Calculated properties

NbIrCuAl (F-43m) was studied in PBEsol (remark: without LO-TO splitting), where its highest zone-center phonon equals 284 cm-1.

Within LDA, MoTaNbC3 (P-3m1) is found to have a density of states within about 0.4 eV of the Fermi level of 0.407 states/eV per atom.

Within LDA, PbSn2ZnS4 (Cm) is found to have a volume of 23.2 Å³/atom.

MoPt2Ni2 (C2/m) was studied in r2SCAN, where its volume equals 13.4 Å³/atom.

PN2F5 (P1) was studied in vdW-DF2, where its volume equals 14.6 Å³/atom.

Within PET-OMat-S (machine-learned potential), Ta4AgPd5 (Cmmm) is found to have a volume of 16.4 Å³/atom.

MoAl5 (Amm2) was studied in HSE03, where its density of states within about 0.2 eV of the Fermi level equals 0.389 states/eV per atom.

Within rVV10, Hf2PtSe6 (P-3m1) (on the lattice of Hf2PtS6) is found to have a density of states within about 0.2 eV of the Fermi level of 0.161 states/eV per atom.